Al2CrHf3C2 [No. 156], B_C defect (next to 3 Cr and 3 Hf), 1/8 substitution by r2SCAN => substitution energy 0.79 eV
Nb3SnS6 [P6322], neutral Nb interstitial, 40-atom cell by r2SCAN+D3(BJ) => density of states within about 0.4 eV of the Fermi level 0.293 states/eV per atom
In3Pd2 [No. 164], Ti_In defect (6-fold site), 1/18 substitution by r2SCAN => substitution energy 0.50 eV
Sc2Se [No. 194], Ta_Sc defect, 1/16 substitution by PBEsol => density of states within about 0.4 eV of the Fermi level 1.182 states/eV per atom
ReWS2Te2 [No. 8] by r2SCAN+D3(BJ) => mean distance from W to its 6 nearest neighbours 2.504 Å
In6Ag7 [No. 166], neutral V_In defect (8-fold site), supercell of 26 atoms, under silver-rich conditions by PBEsol (remark: doubtful) => formation energy 0.64 eV
nickel disilicide [No. 139], neutral V_Si defect, -0.75% biaxial strain in the (001) plane, 24-atom supercell by PBEsol => density of states within about 0.4 eV of the Fermi level 0.272 states/eV per atom
CaH2PbO2Br2 [No. 8] by HSE06 => formation energy -1.60 eV per atom
ScInZnSe3 [Cmcm], (110) surface, 3.7 Å film by HSE06 => calculated band gap 2.18 eV
Zr2AgAl [I4/mmm], (100) surface, 6.4 Å film by mBEEF => density of states within about 0.2 eV of the Fermi level 0.941 states/eV per atom
Ga7P5Sb2 [No. 8], Zn_Ga defect (site 3 of 7), 1/21 substitution by r2SCAN (remark: doubtful) => net spin moment of the cell 0.250 μB, largest spin moment on one atom 0.034 μB
InHfMg2 [No. 123], neutral In_Mg defect, periodic cell with 32 atoms by PBEsol => density of states within about 0.4 eV of the Fermi level 0.423 states/eV per atom